Calculated properties

With hybrid DFT (HSE06), we obtain for ordered GeS0.75Se0.25 (Pmm2) a calculated band gap of 0.83 eV.
Calculations on ordered Hg0.6Zn0.4S (I-4m2) (at the lattice parameters of Cd3Zn2S5) with hybrid DFT (HSE06) yield a calculated band gap of 1.30 eV.